First-principles data

Calculations on SrAs4 (P4_12_12, tetragonal) with DFT (r2SCAN) yield a density of 4.28 g/cm³, an energy above competing phases of 82 meV/atom and a cohesive energy of 3.16 eV/atom.
Calculations on ZnSrH4 (I4_1/a, tetragonal) with DFT (r2SCAN) yield a density of 3.50 g/cm³, an energy above competing phases of 40 meV/atom and a cohesive energy of 2.48 eV/atom.